α-cristobalite SiO2(101) surface with 4.9 single silanol groups per nm², band of the antisymmetric Hf-N stretch of N bonded to two C and Hf (mixed with the rock of CH3 bonded to N; symmetric N-C stretch of CH3 bonded to N; one mode per cell) at the reacting site after the step O-H* + HfCp(NMe2)3 → O-Hf(NMe2)3* + CpH, supercell cross-section 1.6 nm²
functional: rev-vdW-DF2
remark: the product may have lower forms
average length of the stretching bonds: 2.040 Å